Calculated properties

PET-MAD-S 1.6 (machine-learned potential) gives CGeSi₃ [Imm2] a volume per atom of 16 Å3/atom.